{"formula": "orthorhombic GeS2Sc3", "sg": "Immm, orthorhombic", "xc": "DFT-r2SCAN", "bulk modulus [GPa]": 94}
{"formula": "Mg8InBi6", "sg": "R-3", "xc": "r²SCAN+rVV10", "bulk modulus [GPa]": 41}
{"formula": "tetragonal AgSe2Ta4", "sg": "I4/mmm, tetragonal", "xc": "DFT-r2SCAN", "bulk modulus [GPa]": 110}
{"formula": "orthorhombic Ni7Pd2", "sg": "Immm, orthorhombic", "xc": "DFT-r2SCAN", "bulk modulus [GPa]": 197}
{"formula": "tetragonal Hf3N4", "sg": "I4/mmm, tetragonal", "xc": "DFT-r2SCAN", "bulk modulus [GPa]": 239, "measured": "Hf3N4 (cubic (c-Hf3N4), I-43d): bulk modulus = 227 GPa"}
{"formula": "tetragonal GaRhTi6", "sg": "P4/mmm, tetragonal", "xc": "DFT-r2SCAN", "bulk modulus [GPa]": 135}
{"formula": "trigonal CdHfO8Rb4Y2", "sg": "P312, trigonal", "xc": "r²SCAN+rVV10", "bulk modulus [GPa]": 94}
{"formula": "HgBeTe2", "sg": "P-4m2", "xc": "r²SCAN+rVV10", "bulk modulus [GPa]": 51}